[a mean-field microkinetic model on r²SCAN+rVV10//rev-vdW-DF2 (worse than guessing on published processes)] thermal ALD of Ir on Ir(111) from Ir(acac)3, then H2O, doses: 10 Pa for 2 s then 100 Pa for 10 s, with 5 s purges, acac: acetylacetonate (remark: this model missed its lab check; the model has no sink for the precursor's carbon, so any that stays limits growth; no growth of Ir, with solid C favoured; that may be false, as this functional puts deposition too far uphill; not yet steady): net Ir atom uptake per ALD cycle at 100 °C = 0.012 atoms/nm²